[r2SCAN] amorphous InGaZnO4 of low density (4.75 g/cm³), 24 Ga atoms, defect-free, quenched sample 3 (remark: such values missed their lab check; a learned potential made the glass): avg. ⁷¹Ga QCC magnitude (C_Q, all sites) = 16.2 MHz, mean absolute value of C_Q (eQV_zz/h) for ⁷¹Ga in the 23 GaO4 units = 16.3 MHz